DFT results

* GeBrF (space group Pna21, #33): DFT-r2SCAN density 3.82 g/cm³, energy above competing phases 25 meV/atom, cohesive energy 3.39 eV/atom